Calculated properties

We ran r²SCAN ΔSCF on a V_{O}-V_{O} pair in IGZO (InGaZnO4) (No. 10) (Ga and Zn ordered in rows, charge +2, on the O site with 1 Zn at 1.98 Å and 3 In at 2.15 to 2.17 Å, atom: O with 2 Ga at 1.89 to 1.93 Å and 2 Zn at 2.04 to 2.09 Å, 4.3 Å from the defect) (remark: such values missed their lab check) and found that its ΔEB(O 1s) relative to the same site in the perfect lattice is 0.97 eV, its O 1s core-level binding energy shift relative to the average over O sites in the perfect crystal is 1.24 eV, its initial-state O 1s binding-energy shift with respect to the corresponding site in the pristine crystal is 1.00 eV and its final-state contribution to the O 1s core-level shift relative to the same site in the perfect crystal is -0.03 eV.